First-principles data

Calculations on a substitutional Si impurity at the O site (Si_O) in orthorhombic AgNCO in Cmcm, no. 63 (doped with 12.5% silicon) with MN15 yield a calculated energy gap between occupied and unoccupied states of 2.472 eV, a total magnetization of the cell of 2 μB and a highest spin moment of any atom of 0.415 μB.
With TPSS, we obtain for a neutral Ge vacancy (V_Ge) (site 2 of 10) in trigonal SnGe5 in P3m1, no. 156 (supercell of 48 atoms) a calculated energy gap between occupied and unoccupied states of 0.000 eV.
With WC, we obtain for a neutral Hg vacancy (V_Hg) (site 3 of 3) in rhombohedral Zn3Hg3CdTe7 in R3m, no. 160 (supercell of 42 atoms) a calculated energy gap between occupied and unoccupied states of 0.000 eV.
With PBEsol0, we obtain for a substitutional As impurity at the Se site (As_Se) (next to 1 Be) in monoclinic BeMgSe2 in Cm, no. 8 (site fraction 1/24) a calculated energy gap between occupied and unoccupied states of 1.964 eV, a total magnetization of the cell of 1 μB and a highest spin moment of any atom of 0.328 μB.
With DD-RSH-CAM, we obtain for a substitutional Ru impurity at the Fe site (Ru_Fe) in trigonal Fe2NaK3O8 in P-3m1, no. 164 (site fraction 1/6) a calculated energy gap between occupied and unoccupied states of 3.736 eV, a total magnetization of the cell of 12 μB and a highest spin moment of any atom of 3.096 μB.
With r²SCAN+D3(BJ)-ATM, we obtain for a substitutional Li impurity at the Se site (Li_Se) (site 2 of 3) in monoclinic ZrSe3 in P21/m, no. 11 (site fraction 1/24) a calculated energy gap between occupied and unoccupied states of 0.000 eV.
Calculations on neutral antisite Bi on the In sublattice (Bi_In) in cubic BiInMg in F-43m, no. 216 (supercell of 24 atoms) with HSE06 yield a calculated energy gap between occupied and unoccupied states of 0.000 eV.
Calculations on a neutral Pd vacancy (site 2 of 2) in Pd2SeS3 in Pc (24-atom cell) with r²SCAN+rVV10 yield a calculated energy gap between occupied and unoccupied states of 0.000 eV.